Calculated properties

DFT (PBEsol) gives the (100) surface of Cd3Zn2S5 (Imm2) (4.0 Å film) a VBM depth below vacuum of 5.98 eV.
hybrid DFT (HSE06) gives the (010) surface plane of monoclinic MnAg3F7 (Cm) (slab thickness = 7.1 Å) (remark: doubtful: this k-mesh is coarse for a metal) a VBM depth below vacuum of 7.83 eV.
GAM predicts that the (010) surface plane of monoclinic RbCl2F (Cm) (slab thickness = 11.5 Å) has a VBM depth below vacuum of 6.09 eV.
hybrid DFT (HSE06) gives the (010) surface plane of orthorhombic Sn2PbTe3 (Immm) (slab thickness = 15.9 Å) a VBM depth below vacuum of 4.40 eV.
DFT (PBEsol) gives the (10-10) surface plane of hexagonal ZnCdMgS3 (P6_3mc) (slab thickness = 10.3 Å) a VBM depth below vacuum of 4.39 eV.
DFT (LDA) gives the (010) surface plane of orthorhombic Li5NBr2 (Immm) (slab thickness = 14.9 Å) a VBM depth below vacuum of 3.33 eV.
WC predicts that the (11-20) surface plane of trigonal PbMg2S3 (P-3m1) (slab thickness = 3.8 Å) has a VBM depth below vacuum of 5.79 eV.
hybrid DFT (HSE06) gives the (010) surface plane of monoclinic Al5P2As2Sb (Cm) (slab thickness = 8.0 Å) a VBM depth below vacuum of 5.82 eV.
r2SCAN+D3(BJ) predicts that a 2D form of trigonal manganese(II) fluorosulfate (MnS2O6F2) (P-3) (3-layer) has a VBM depth below vacuum of 6.55 eV.
DFT (LDA) gives a 2D form of monoclinic In2SSe2 (C2/m) (2-layer) a VBM depth below vacuum of 6.29 eV.
DFT (r2SCAN) gives the (11-20) surface of ZnAlPS (R3m) (17.2 Å film) a VBM depth below vacuum of 6.05 eV.
r2SCAN+D3(BJ)-ATM predicts that a sheet of WMo3Se4Te4 (Cm) (3 layers) (remark: doubtful) has a VBM depth below vacuum of 5.66 eV.
HSE12s predicts that the (001) surface plane of orthorhombic Cu2BaSe2 (slab thickness = 16.0 Å) has a VBM depth below vacuum of 3.57 eV.
BEEF-vdW predicts that a (11-20) film of KYbS2 (about 8 Å thick, with Cs for the outermost K) (remark: 4f levels left out) has a VBM depth below vacuum of 4.41 eV.
mTASK gives selenium-site tellurium (TeSe) (site 1 of 3) in a sheet of gallium selenide (GaSe) (1 out of 18) (remark: doubtful) a VBM depth below vacuum of 5.70 eV.
HSE12s predicts that the (010) surface plane of monoclinic Nb2Te3 (P2_1/m) (slab thickness = 3.6 Å) (remark: doubtful: this k-mesh is coarse for a metal) has a VBM depth below vacuum of 4.91 eV.
rVV10 predicts that a 2D form of monoclinic zinc molybdate (ZnMoO4) (C2/c) (1L) has a VBM depth below vacuum of 7.71 eV.
hybrid DFT (HSE06) gives the (100) surface of InAl5As6 (C2) (6.1 Å film) a VBM depth below vacuum of 5.86 eV.
optB86b-vdW gives the (110) surface plane of monoclinic Y2MgTe4 (C2/m) (slab thickness = 12.2 Å) a VBM depth below vacuum of 5.36 eV.
rVV10 predicts that a sheet of ZrSe2I2 (C2/m) (4 layers) has a VBM depth below vacuum of 5.77 eV.
DFT (LDA) predicts that the (100) surface plane of monoclinic Zn5MgO6 (C2/m) (slab thickness = 19.1 Å) has a VBM depth below vacuum of 5.48 eV.
HSEsol predicts that a thin (11-20)-oriented layer of CuScO2 (t ≈ 10 Å, outermost Sc atoms replaced with In) has a VBM depth below vacuum of 5.09 eV.
DFT (r2SCAN) predicts that the (100) surface plane of barite-type barium chromate (slab thickness = 13.5 Å) has a VBM depth below vacuum of 5.75 eV.
r2SCAN+rVV10 gives the (11-20) surface plane of trigonal CoLiRb2Cl6 (P-3m1) (slab thickness = 13.7 Å) a VBM depth below vacuum of 6.48 eV.
hybrid DFT (HSE06) predicts that the (11-20) surface plane of trigonal BeBaPH (P3m1) (slab thickness = 9.9 Å) has a VBM depth below vacuum of 3.98 eV.
hybrid DFT (HSE06) gives the (100) surface of Ga4P3Sb (I-42m) (8.4 Å film) (remark: doubtful: the cells may differ in a second way, such as a distortion that only some of them made, so their differences needn't come from the stated change) a VBM depth below vacuum of 4.90 eV.
DFT (PBEsol) predicts that a thin (100)-oriented layer of InNa4Br5 (thickness ≈ 14 Å, indexed as {310} in the underlying cubic cell) has a VBM depth below vacuum of 4.10 eV.
DFT (LDA) predicts that the (100) surface plane of barite-type TlO4Cl (slab thickness = 9.3 Å) has a VBM depth below vacuum of 7.36 eV.
r2SCAN+D3(BJ)-ATM predicts that the (11-20) surface plane of trigonal In4P3As (P3m1) (slab thickness = 10.5 Å) has a VBM depth below vacuum of 5.43 eV.
DFT (r2SCAN) gives the (010) surface plane of monoclinic Al2Ga3P4Sb (Cm) (slab thickness = 5.9 Å) a VBM depth below vacuum of 5.56 eV.
hybrid DFT (HSE06) gives a 2D form of rhombohedral CaGe2As2 (R-3m) (1L) a VBM depth below vacuum of 4.77 eV.
PBEsol+D3(BJ) predicts that the (001) surface plane of monoclinic cadmium metagermanate (CdGeO3) (C2/c) (slab thickness = 5.3 Å) has a VBM depth below vacuum of 6.12 eV.